At the PET-OMAD-S (machine-learned potential) level, AgAuLi2Sn2 (space group P-6m2) (-1% (0001) biaxial strain) shows an energy relative to the unstrained structure of 2.117 meV atom⁻¹ and a half-trace of the in-plane stress tensor (compression negative) of -1.823 GPa.
At the r²SCAN level, double perovskite LiSr2ReO6 (space group Fm-3m) (+1% uniaxial strain along [111]) shows an energy relative to the unstrained structure of 0.669 meV atom⁻¹ and an axial stress under uniaxial loading (tensile positive) of 1.764 GPa.
At the GFN1-xTB (tight binding) level, CoNiSi4 (space group R-3m) (under biaxial strain of +3% in the (0001) plane, other dimensions fixed) shows an energy relative to the unstrained structure of 21.32 meV atom⁻¹ and a half-trace of the in-plane stress tensor (compression negative) of 7.309 GPa.
According to SevenNet-0 (machine-learned potential), MoNbO5 (space group Amm2) (-1.5% strain applied along the [001] axis) has an energy relative to the unstrained structure of 1.933 meV atom⁻¹ and an axial stress under uniaxial loading (tensile positive) of -2.913 GPa.
According to SevenNet-0 (machine-learned potential), ordered NiGe0.5Si0.5 (space group P2_1/m) (-2% strain applied along the [010] axis) has an energy relative to the unstrained structure of 0.515 meV atom⁻¹ and an axial stress under uniaxial loading (tensile positive) of -0.622 GPa.
At the PET-OMat-S (machine-learned potential) level, Hf2S (space group P6_3/mmc) (-0.5% (11-20) biaxial strain) shows an energy relative to the unstrained structure of 0.673 meV atom⁻¹ and a half-trace of the in-plane stress tensor (compression negative) of -1.148 GPa.
According to SevenNet-0 (machine-learned potential), CoCu2Mo (space group Amm2) (+3% strain along the [100] axis, no transverse cell relaxation) has an energy relative to the unstrained structure of 8.446 meV atom⁻¹ and an axial stress under uniaxial loading (tensile positive) of 6.742 GPa.
At the PET-MAD-S 1.6 (machine-learned potential) level, Ge2N2O (space group Cmc21) (+2% biaxial strain in the (100) plane) shows an energy relative to the unstrained structure of 6.339 meV atom⁻¹ and a half-trace of the in-plane stress tensor (compression negative) of 3.773 GPa.
At the MACE-MPA-0 (machine-learned potential) level, ordered Mg0.5Zn0.5SiN2 (space group P2_1) (-1.5% strain applied along the [001] axis) shows an energy relative to the unstrained structure of 1.893 meV atom⁻¹ and an axial stress under uniaxial loading (tensile positive) of -3.780 GPa.
According to LAK, CoFe2O4 (space group Fd-3m) (+1.5% biaxial strain in the (001) plane, other dimensions held) (remark: doubtful) has an energy relative to the unstrained structure of -176.5 meV atom⁻¹ and a half-trace of the in-plane stress tensor (compression negative) of 5.694 GPa.
According to PET-MAD-S 1.6 (machine-learned potential), an isolated sheet of ordered InSe0.5S0.5 (+2.4% equibiaxial in-plane strain) has an energy relative to the unstrained structure of 8.803 meV atom⁻¹ and a mean in-plane 2D stress (positive = tensile) of 1.630 N/m.
At the r²SCAN level, ordered ZnS0.5Se0.5 (space group P-4m2) (+2.25% (001) biaxial strain) shows an energy relative to the unstrained structure of 4.800 meV atom⁻¹ and a half-trace of the in-plane stress tensor (compression negative) of 1.696 GPa.
According to PET-MAD-S 1.6 (machine-learned potential), ordered Mg0.5Cd0.5Ge0.5Si0.5O3 (space group R3) (-1.5% (0001) biaxial strain) has an energy relative to the unstrained structure of 7.050 meV atom⁻¹ and a half-trace of the in-plane stress tensor (compression negative) of -7.625 GPa.
At the GFN1-xTB (tight binding) level, O8Ru3Ti (space group C2/m) (-2% strain applied along the [001] axis) shows an energy relative to the unstrained structure of 0.821 meV atom⁻¹ and an axial stress under uniaxial loading (tensile positive) of -2.397 GPa.
At the MACE-MPA-0 (machine-learned potential) level, AlAs6Ga5 (space group C222) (-1% (001) biaxial strain) shows an energy relative to the unstrained structure of 1.325 meV atom⁻¹ and a half-trace of the in-plane stress tensor (compression negative) of -0.906 GPa.
According to PET-OMat-S (machine-learned potential), Mo4GaSe8 (space group F-43m) (+1.6% biaxial strain in the (001) plane, other dimensions held) has an energy relative to the unstrained structure of 5.208 meV atom⁻¹ and a half-trace of the in-plane stress tensor (compression negative) of 2.412 GPa.
At the PBE+D3(BJ) level, ordered Hf0.75Zr0.25Se2 (space group C2/m) (+1% (100) biaxial strain) shows an energy relative to the unstrained structure of 1.979 meV atom⁻¹ and a half-trace of the in-plane stress tensor (compression negative) of 1.333 GPa.
At the GGA-PBEsol level, ordered Ti0.5Hf0.5O2 (space group F-43m) (+0.5% (001) biaxial strain) shows an energy relative to the unstrained structure of 0.242 meV atom⁻¹ and a half-trace of the in-plane stress tensor (compression negative) of 0.291 GPa.
According to MACE-MPA-0 (machine-learned potential), Mg2O8Pt3 (space group R-3m) (under biaxial strain of +3% in the (10-10) plane, other dimensions fixed) has an energy relative to the unstrained structure of 17.15 meV atom⁻¹ and a half-trace of the in-plane stress tensor (compression negative) of 7.162 GPa.
At the MACE-MPA-0 (machine-learned potential) level, Ge2NiPd (space group Pmn2_1) (+4.5% strain applied along the [001] axis) shows an energy relative to the unstrained structure of 7.342 meV atom⁻¹ and an axial stress under uniaxial loading (tensile positive) of 3.509 GPa.
According to PET-OMAD-S (machine-learned potential), CN2Nb3 (space group Pmmn) (-2% (001) biaxial strain) has an energy relative to the unstrained structure of 14.01 meV atom⁻¹ and a half-trace of the in-plane stress tensor (compression negative) of -10.58 GPa.
At the PET-OMat-S (machine-learned potential) level, MnO3Zr (space group R-3) (+1.6% strain along the [1-100] axis, no transverse cell relaxation) shows an energy relative to the unstrained structure of 2.572 meV atom⁻¹ and an axial stress under uniaxial loading (tensile positive) of 4.017 GPa.
At the LDA level, ordered Sn0.5Ge0.5 (space group I-4m2) (+2% strain applied along the [110] axis) (remark: doubtful: it includes the strain energy of another functional's geometry) shows an energy relative to the unstrained structure of 5.555 meV atom⁻¹.
According to MACE-MPA-0 (machine-learned potential), FeNiTe2 (space group P-3m1) (-3% (10-10) biaxial strain) has an energy relative to the unstrained structure of 13.02 meV atom⁻¹ and a half-trace of the in-plane stress tensor (compression negative) of -3.992 GPa.
According to PET-MAD-S 1.6 (machine-learned potential), Al6NbTi (space group C2/m) (-1.2% (100) biaxial strain) has an energy relative to the unstrained structure of 3.724 meV atom⁻¹ and a half-trace of the in-plane stress tensor (compression negative) of -3.270 GPa.
At the SevenNet-0 (machine-learned potential) level, VNbO4 (space group Cmmm) (-2.4% uniaxial strain along [100]) shows an energy relative to the unstrained structure of 7.407 meV atom⁻¹ and an axial stress under uniaxial loading (tensile positive) of -8.481 GPa.
According to GGA-PBEsol, Cd5SSe6Zn2 (space group R3m) (+4.5% (10-10) biaxial strain) (remark: doubtful) has an energy relative to the unstrained structure of 26.15 meV atom⁻¹.
At the MACE-MPA-0 (machine-learned potential) level, Ge3Si2Sn (space group Imm2) (-3% strain along the [010] axis, no transverse cell relaxation) shows an energy relative to the unstrained structure of 8.219 meV atom⁻¹ and an axial stress under uniaxial loading (tensile positive) of -3.808 GPa.
At the MACE-MPA-0+D3(BJ) (machine-learned potential) level, ordered WS1.25Se0.75 (space group P3m1) (-2% (0001) biaxial strain) shows an energy relative to the unstrained structure of 12.43 meV atom⁻¹ and a half-trace of the in-plane stress tensor (compression negative) of -5.642 GPa.
At the CHGNet 0.3.0 (machine-learned potential) level, zinc-blende InSb (space group F-43m) (+1% uniaxial strain along [001], other dimensions held) shows an energy relative to the unstrained structure of 0.497 meV atom⁻¹ and an axial stress under uniaxial loading (tensile positive) of 0.476 GPa.
At the LDA level, vacancy-ordered double perovskite Cs2SnCl6 (space group Fm-3m) (+2.4% uniaxial strain along [001]) shows an energy relative to the unstrained structure of 0.941 meV atom⁻¹ and an axial stress under uniaxial loading (tensile positive) of 0.455 GPa.
According to PW91, ordered LiTa0.5Nb0.5O3 (space group R-3) (+1% strain applied along the [1-100] axis) has an energy relative to the unstrained structure of 0.718 meV atom⁻¹ and an axial stress under uniaxial loading (tensile positive) of 2.094 GPa.